OH-terminated amorphous InGaZnO$_{4}$ (6.9 OH/nm²), reaction O-H* + O-AlEt2* → (O)2AlEt* + C2H6 (later ligand exchange; following O-H* + AlEt3 → O-AlEt2* + C2H6; the grafted Al is bonded to one O and one OH of the surface), 1.16 nm² cell
functional: HSE06-D3(BJ)//r2SCAN+rVV10
remark: not checked against measurements; one patch of a glass that a learned potential made; other bonds change too
reaction energy ΔE$_{r}$ to the isolated products: 1.23 eV

the reaction CH2CH* → C2H2* + H* on Mo/Si-terminated tetragonal MoSi2(110)
functional: rev-vdW-DF2
remark: not checked against measurements
reaction energy for separately adsorbed reactants and products: -0.40 eV

elementary step star-C4(ads) → CCC(ads) + C(ads) on the Si termination of Mo$_{3}$Si(110), star-C4: three bare carbon atoms around a fourth
functional: rev-vdW-DF2
remark: not checked against measurements; the surface itself rearranges
reaction energy for separately adsorbed reactants and products: -0.35 eV

surface reaction CHCOH_ads → CCOH_ads + H_ads on single-crystal Ru(10-11)
functional: optB88-vdW//rev-vdW-DF2
remark: not checked against measurements
reaction energy for separately adsorbed reactants and products: -0.04 eV

amorphous SiO$_{2}$ surface with 4.1 OH nm⁻², etch step (*O)3Si(OH) + HCl(g) + H2O(g) → (*O)3SiCl + H2O(g) + H2O(g) (HCl replacing OH, with H2O as the proton's relay), at a site where one Si atom starts bonded to O at 1.59, O at 1.61, O at 1.64, O at 1.65 Å, 1.45 nm² cell
functional: HSE06-D3(BJ)//r2SCAN+rVV10
remark: not checked against measurements; one patch of a glass that a learned potential made; one site of one small amorphous model; the surface is metastable, as it has a lower form
reaction energy from the separated reactants to the separated products: 0.47 eV
minimum ΔE$_{rxn}$ over the sites sampled (separated reactants → separated products): 0.34 eV
energy of the adsorbed product state with respect to the separated reactants: -0.24 eV
E$_{des}$,total (both gaseous products): 0.71 eV

bare Mo(110), reaction [C4H9S]* + MoCl5 → Cl* + [C4H9S]MoCl4* at a full inhibitor layer of butanethiol (bound by BuSH → C4H9S* + ½ H2; 5.9 per nm²), less one molecule per cell,, 1.54 nm² cell
functional: rev-vdW-DF2//r2SCAN+rVV10
remark: not checked against measurements; other bonds change too; the separated products may be too high
reaction energy from the separated reactants to the separated products: 0.78 eV

conversion of adsorbed NH$_{3}$ and adsorbed oxygen into adsorbed NH$_{2}$ and adsorbed OH on Al/Ni-terminated NiAl(110)
functional: r2SCAN+rVV10//rev-vdW-DF2
remark: not checked against measurements
reaction energy for separately adsorbed reactants and products: 0.55 eV

clean Cu(111) surface, reaction Ru(EtCp)2 → C14H17Ru* + H* (by C-H scission; Ru(EtCp)2 = bis(ethylcyclopentadienyl)ruthenium) at a full inhibitor layer of ethanol (bound by EtOH → C2H5O* + ½ H2; 4.7 per nm²), 1.48 nm² cell
functional: rev-vdW-DF2//r2SCAN+rVV10
remark: not checked against measurements; the inhibitors move aside, over an unknown barrier
ΔE, separated reactants → adsorbed products: 0.60 eV

Pt(111) with a terrace F density of 3.7 per nm², etch step *PtF4 + *F → PtF5(g) (the Pt is an adatom, and takes F from the terrace), 1.07 nm² cell
functional: RPBE//r2SCAN+rVV10
remark: not checked against measurements; other bonds change too
reaction energy with the products still adsorbed: 0.04 eV

Re(0001) with a terrace Cl density of 1.0 per nm², etch step *ReCl3 + *Cl → ReCl4(g) (the Re is an adatom, and takes Cl from the terrace), 1.05 nm² cell
functional: r2SCAN+rVV10
remark: not checked against measurements
reaction energy with the products still adsorbed: 0.59 eV

CHCC(ads) → CH(ads) + C2(ads) on CoSi$_{2}$(111) with Si termination
functional: RPBE//rev-vdW-DF2
remark: not checked against measurements
reaction energy for separately adsorbed reactants and products: 0.93 eV

clean W(110) surface, reaction MoCl5 → MoCl4* + Cl* at a full inhibitor layer of benzenethiol (bound by PhSH → C6H5* + S* + ½ H2; 2.0 per nm²), less one molecule per cell,, 1.48 nm² cell
functional: rev-vdW-DF2//r2SCAN+rVV10
remark: not checked against measurements
ΔE, separated reactants → adsorbed products: -5.79 eV

the reaction Al(N(CH3)2)2Cl* → Al(N(CH3)2)Cl* + N(CH3)2* on Al-terminated θ-CuAl2(001)
functional: r2SCAN+rVV10//rev-vdW-DF2
remark: this method puts whole depositions too far uphill
reaction energy for separately adsorbed reactants and products: 0.26 eV

surface reaction Al(CH$_{3}$)$_{2}$Cl* + RhF$_{6}$* ⟶ Al(CH$_{3}$)$_{2}$ClF* + RhF$_{5}$* on the Al/Rh-terminated RhAl(110) slab
functional: r2SCAN+rVV10//rev-vdW-DF2
remark: this method puts whole depositions too far uphill
reaction energy for separately adsorbed reactants and products: -3.92 eV

SiH$_{2}$F$_{2}$* → SiHF$_{2}$* + H* on C49 TiSi$_{2}$(021) (Si-terminated, a < c < b setting)
functional: RPBE//rev-vdW-DF2
remark: not checked against measurements
reaction energy for separately adsorbed reactants and products: -0.79 eV

AlBrCl(ads) → AlCl(ads) + Br(ads) on Al$_{3}$Sc(111) with mixed Al/Sc termination
functional: optB88-vdW//rev-vdW-DF2
remark: this method puts whole depositions too far uphill
reaction energy for separately adsorbed reactants and products: -0.12 eV

amorphous SiOCN (hydrogen content 11 at.%, cell composition Si$_{40}$O$_{40}$N$_{18}$C$_{10}$H$_{14}$), reaction Si-O + H2 → Si-H + H-O of one molecule with one Si-O bond, at one 1.63 Å bond picked as typical, with the attacked Si bonded to 3 O and 1 C, and the leaving O to 2 Si at an angle of 160° to the bond
functional: PBE0-D3(BJ) on r2SCAN+rVV10 geometries
remark: the same calculation in r2SCAN+rVV10 missed its lab check on reaction energies; the glass is a bond-switching model
energy of the product minus that of the free molecule plus the empty glass: 2.05 eV

the reaction CH2NCCH* → CH2NCC* + H* on Ni/Si-terminated NiSi(111)
functional: optB88-vdW//rev-vdW-DF2
remark: not checked against measurements
reaction energy for separately adsorbed reactants and products: 0.39 eV

bare Ir(111), reaction CoCp(CO)2 → Co(C5H5)(CO)* + CO* (dissociative adsorption), 1.02 nm² cell
functional: RPBE//r2SCAN+rVV10
remark: not checked against measurements
E$_{rxn}$ at the most stable site found (product vs. separated reactants): -1.38 eV

reaction Ir(Cp)* → Ir(cyclo[CCHCHCHCH])* + H* on Al/Ir-terminated IrAl(110)
functional: r2SCAN+rVV10//rev-vdW-DF2
remark: this method puts whole depositions too far uphill
reaction energy for separately adsorbed reactants and products: 0.12 eV

bare Co(0001), reaction Ru(EtCp)2 → C14H17Ru* + H* (by C-H scission; Ru(EtCp)2 = bis(ethylcyclopentadienyl)ruthenium) at a full inhibitor layer of acetylacetone (enol) (bound by Hacac → C5H7O2* + ½ H2; 2.7 per nm²), less one molecule per cell,, 1.47 nm² cell
functional: optB88-vdW//r2SCAN+rVV10
remark: not checked against measurements; the inhibitors move aside, over an unknown barrier
ΔE, separated reactants → adsorbed products: -0.74 eV

AlF + H → Al + HF (all species adsorbed on Al-terminated RuAl(100))
functional: RPBE//rev-vdW-DF2
remark: this method puts whole depositions too far uphill
reaction energy for separately adsorbed reactants and products: 1.74 eV

NH$_{2}$/OH/NH-terminated a-Si$_{2}$N$_{2}$O (1.7, 3.4 and 3.4 groups/nm², respectively), etch step (*NH)2(*O)SiF + HF(g) + H2O(g) → (*NH)2SiF2 + *OH + H2O(g) (HF breaking the Si-O back bond, with H2O as the proton's relay), at the Si that starts bonded to F at 1.59, O at 1.64, N at 1.69 and N at 1.71 Å, whose 1.64 Å bond breaks, 1.18 nm² cell
functional: RPBE//r2SCAN+rVV10
remark: not checked against measurements; its edge-sharing tetrahedra may be unusually reactive; one patch of a glass that a learned potential made; one site of one small amorphous model; the surface is metastable, as it has a lower form
reaction energy from separated reactants to separated products: -0.52 eV
energy change on forming the adsorbed products from the separated reactants: -0.60 eV
energy required to desorb the volatile reaction product: 0.08 eV

hydroxylated m-ZrO$_{2}$(-111) surface (4.5 bridging OH/nm²), reaction O-H* + HfCp2Me2 → O-Hf(C5H5)Me2* + CpH (HfCp2Me2 = bis(cyclopentadienyl)dimethylhafnium), 1.33 nm² cell
functional: ωB97M-V//r2SCAN+rVV10
remark: not checked against measurements
ΔE, separated reactants → adsorbed products: -1.20 eV
reaction energy from the separated reactants to the separated products: -0.54 eV
reaction energy between isolated reactants and isolated products, surface annealed: -0.73 eV
byproduct desorption energy, E$_{des}$: 0.66 eV

scission of surface-bound Al(CH$_{3}$)Cl into surface-bound AlCl and CH$_{3}$ on Rh(111)
functional: RPBE//rev-vdW-DF2
remark: this method puts whole depositions too far uphill
reaction energy for separately adsorbed reactants and products: 0.04 eV

elementary step Al(CH$_{3}$)* → Al* + CH$_{3}$* on the (111) surface of nickel
functional: r2SCAN+rVV10//rev-vdW-DF2
remark: this method puts whole depositions too far uphill
reaction energy for separately adsorbed reactants and products: 0.60 eV

*MoO(NH$_{3}$)Cl$_{4}$ → *MoO(HCl)(NH$_{2}$)Cl$_{3}$ on β-Mo$_{2}$N(001) (Mo/N termination)
functional: optB88-vdW//rev-vdW-DF2
remark: this method puts whole depositions too far uphill
reaction energy for separately adsorbed reactants and products: 1.85 eV

wurtzite CoO(0001) with 5.7 bridging OH per nm² (a model of cobalt's native oxide), reaction C2H3O2* + H2 → AcOH + H* at a full inhibitor layer of acetic acid (bound by AcOH + OH* → C2H3O2* + H2O; 5.7 per nm²), 1.40 nm² cell
functional: optB88-vdW//r2SCAN+rVV10
remark: r2SCAN+rVV10 missed its lab check on layers' densities and losses; this method nearly closes the oxide's gap
ΔE, separated reactants → adsorbed products: 0.53 eV
reaction energy from the separated reactants to the separated products: 1.77 eV
byproduct desorption energy, E$_{des}$: 1.24 eV

a-TiO$_{2}$ with a surface OH coverage of 4.1 per nm², reaction Hacac → acac* + H* (by O-H scission; Hacac = acetylacetone (enol)), 1.46 nm² cell
functional: optB88-vdW//r2SCAN+rVV10
remark: not checked against measurements; one patch of a glass that a learned potential made
ΔE, separated reactants → adsorbed products: -1.33 eV

a-Al$_{2}$O$_{3}$ with a surface OH coverage of 7.2 per nm², reaction O-H* + SiH3Cl → O-SiH3* + HCl, 1.11 nm² cell
functional: optB88-vdW//r2SCAN+rVV10
remark: not checked against measurements; one patch of a glass that a learned potential made; other bonds change too; the slab has a lower form
ΔE, separated reactants → adsorbed products: -0.73 eV
reaction energy from the separated reactants to the separated products: -0.45 eV
byproduct desorption energy, E$_{des}$: 0.28 eV

hydrogen transfer from CH$_{2}$CCHC(CH$_{2}$)O* to the Sc/Si-terminated ScSi(010) surface (c < a < b axis convention) to give CH$_{2}$C(O)CHCCH* and H*
functional: r2SCAN+rVV10//rev-vdW-DF2
remark: not checked against measurements
reaction energy for separately adsorbed reactants and products: 0.04 eV

Si(111) capped by a monolayer of F, one on each topmost Si, etch step (*Si)2SiF2 + F(g) → (*Si)SiF3 + *Si• (F• breaking the Si-Si back bond; once the site has reacted with 1 F2), 1.15 nm² cell
functional: r2SCAN+rVV10
remark: not checked against measurements; an adsorbed atom starts beneath the surface; the path was followed in a higher electronic state
ΔE$_{rxn}$ (separated reactants → product): -4.35 eV